Calculated properties

formula, system, theory, remark, quadrupole coupling C_Q of ¹⁷O [MHz], field-gradient asymmetry η
amorphous InGaZnO4 (cooled at 270 K/ps), "O atom (of a hydroxyl; neighbours Zn at 1.86 Å (which has 3 O), Zn at 1.96 Å (5 O); H at 0.983 Å; 0.98 Å from the defect) at interstitial H (charge +1; as a hydroxyl; nearest metals Zn at 2.3 Å, Zn at 2.4 Å, Ga at 2.5 Å, Ga at 2.8 Å and In at 3.2 Å)", r2SCAN, such values missed their lab check; a learned potential made the glass, 6.30, 0.34